Calculated properties

crystal & system & method & remark & relative contribution of the named vibration to the band [%] \\
\hline
α-cristobalite SiO2(101) with 4.9 single silanols per nm² & band of the rock of CH3 bonded to N (mixed with the bend of OH bonded to Si; antisymmetric N-C stretch of CH3 bonded to N; the 3rd highest in wavenumber of 3 such; one mode per cell) at the reacting site after the step O-H* + Mo(NMe2)4 → O-Mo(NMe2)3* + HNMe2, 1.6 nm² cell & r2SCAN+rVV10 & the product may have lower forms & 31 \\